With MACE-MPA-0 (machine-learned potential), we obtain for the (100) surface of Sr4Au2N in I4/mmm (5.1 Å film) a surface energy of 0.3 J/m2.
With TM, we obtain for the (001) surface of Ba2IrO4 in I4/mmm (13.2 Å film) (remark: doubtful: it includes the strain energy of another functional's geometry) a surface energy of 0.5 J/m2.
With PBEsol, we obtain for NbWMo4(0 1 0) surface in Cmm2, orthorhombic (8.9 Å thick) a surface energy of 3.1 J/m2.
Calculations on the (001) surface of Sr8N4O in F-43m (10.8 Å film) with HSE06 (remark: doubtful: it includes the strain energy of another functional's geometry) yield a surface energy of 0.5 J/m2.
Calculations on the (110) surface of W5Ir4Ni in P4/mmm (7.7 Å film) with SevenNet-l3i5 (machine-learned potential) yield a surface energy of 2.5 J/m2.
With r²SCAN, we obtain for InGa2AlP4(11-20) surface in P3m1, trigonal (9.8 Å thick) a surface energy of 0.7 J/m2.
With PBEsol, we obtain for Na4TlI5(0 1 0) surface in Immm, orthorhombic (9.9 Å thick) a surface energy of 0.1 J/m2.
With r²SCAN+SOC, we obtain for ScBiS2(0 1 0) surface in C2/c, monoclinic (5.5 Å thick) (remark: doubtful: it includes the strain energy of another functional's geometry) a surface energy of 0.6 J/m2.
With HSEsol, we obtain for the (110) surface of Rh2ZnGe in P4/mmm (8.5 Å film) (remark: doubtful: it includes the strain energy of another functional's geometry) a surface energy of 1.5 J/m2.
With r²SCAN, we obtain for RuCo2Cu(1 0 0) surface in I-4m2, tetragonal (5.3 Å thick) a surface energy of 2.4 J/m2.
Calculations on the (010) surface of CoPS in Pmn21 (8.7 Å film) with r²SCAN yield a surface energy of 1.6 J/m2.
With PET-OMat-S (machine-learned potential), we obtain for InAl4Sb5(1 0 0) surface in I-4, tetragonal (9.8 Å thick) a surface energy of 0.7 J/m2.
With vdW-DF, we obtain for CoPt3(1 1 0) surface in Pmmm, orthorhombic (4.4 Å thick) (remark: doubtful: it includes the strain energy of another functional's geometry) a surface energy of 1.6 J/m2.
With r²SCAN, we obtain for YAu4Zn3(10-10) surface in R-3m, rhombohedral (6.4 Å thick) (remark: doubtful: it includes the strain energy of another functional's geometry) a surface energy of 1.0 J/m2.
Calculations on CsVCl6(1 1 0) surface in F-43m, cubic (7.1 Å thick) with HSE06 yield a surface energy of 0.0 J/m2.
Calculations on CsRb4I5(0 0 1) surface in Immm, orthorhombic (13.0 Å thick) with HISS+SOC (remark: doubtful: it includes the strain energy of another functional's geometry) yield a surface energy of 0.2 J/m2.
Calculations on Au2Sn3(10-11) surface in R-3c, rhombohedral (11.7 Å thick) with r²SCAN yield a surface energy of 0.5 J/m2.
With r²SCAN+rVV10, we obtain for Zr2CoSi(0 1 0) surface in Pmc2_1, orthorhombic (10.6 Å thick) a surface energy of 2.3 J/m2.
Calculations on the (100) surface of Au2Ag8In in C2/m (14.2 Å film) with r²SCAN yield a surface energy of 1.1 J/m2.
With HSE06, we obtain for Pt2Pd4In(1 0 0) surface in C2/m, monoclinic (8.6 Å thick) (remark: doubtful: it includes the strain energy of another functional's geometry) a surface energy of 1.8 J/m2.
Calculations on Hf2PdNi3Al2(11-20) surface in P3m1, trigonal (8.2 Å thick) with r²SCAN yield a surface energy of 2.1 J/m2.
With BEEF-vdW, we obtain for CoPd2(0 0 1) surface in Immm, orthorhombic (12.1 Å thick) a surface energy of 1.6 J/m2.
With PBEsol, we obtain for Sn2Ge3SeTe4(11-20) surface in R3m, rhombohedral (8.5 Å thick) a surface energy of 0.3 J/m2.
Calculations on the (100) surface of ThCuPO in P4/nmm (5.8 Å film) with r²SCAN yield a surface energy of 1.7 J/m2.
With LDA, we obtain for CsO(1 1 0) surface in Cmce, orthorhombic (8.0 Å thick) (remark: doubtful: it includes the strain energy of another functional's geometry) a surface energy of 0.4 J/m2.
Calculations on the (010) surface of Ba3NF3 in P21/m (6.0 Å film) with r²SCAN yield a surface energy of 0.5 J/m2.
Calculations on HfFeRhAl(1 1 0) surface in F-43m, cubic (6.5 Å thick) with PBEsol yield a surface energy of 2.4 J/m2.
With PBEsol, we obtain for HgZn4S3Se2(1 0 0) surface in Imm2, orthorhombic (7.9 Å thick) a surface energy of 0.4 J/m2.
With r²SCAN, we obtain for Ag2PdF4(0 1 0) surface in P2_1/c, monoclinic (13.1 Å thick) (remark: doubtful: it includes the strain energy of another functional's geometry) a surface energy of 0.5 J/m2.
Calculations on Ca2ScO3(0 0 1) surface in Immm, orthorhombic (4.9 Å thick) with MS0 (remark: doubtful: it includes the strain energy of another functional's geometry) yield a surface energy of 0.8 J/m2.
With r²SCAN, we obtain for La4HfAs5(1 0 0) surface in I4, tetragonal (18.8 Å thick) a surface energy of 0.9 J/m2.
Calculations on the (001) surface of AgCuF3 in Pnma (5.5 Å film) with r²SCAN (remark: doubtful) yield a surface energy of 0.3 J/m2.